Calculated properties

* Ba2CaMoO6 in I4/m: r²SCAN energy of formation -2.95 eV/atom
* hexagonal GaErO₃: r2SCANh static permittivity 11.7
* Cu₃Ho₃Sb₄ in I4̄3d: r²SCAN (remark: 4f moments left out) net moment 0.00 μB/atom
* L12 Pd3Au in Pm-3m: r²SCAN volume 15.6 Å³/atom
* Au₄K₃Cs₁₂ in Im3̄m: r²SCAN contrast of the reflectance between polarisations at 633 nm 0 points
* Pd₃Ru₃Ta₂ in Pmmm: Eliashberg theory (on r2SCAN's linear response, with PBEsol's spin-orbit correction) Sommerfeld coefficient γ in r2SCAN, with any correction for spin-orbit coupling 14.39 mJ/(mol K²), superconducting temperature by anisotropic Eliashberg theory in r2SCAN, with any correction for spin-orbit coupling 0.0 K, electron-phonon coupling λ in r2SCAN, with any correction for spin-orbit coupling 0.32, superconducting temperature by isotropic Eliashberg theory in r2SCAN, with any correction for spin-orbit coupling 0.0 K, product of λ and the phonons' mean square energy 126 meV², logarithmic mean energy of the phonons that couple in r2SCAN, with any correction for spin-orbit coupling 18.2 meV
* MgAl2Ge2O8 in P-1: r2SCAN+rVV10 volume 12.7 Å³/atom
* trirutile Ta₂CoO₆: r²SCAN net moment 0.00 μB/atom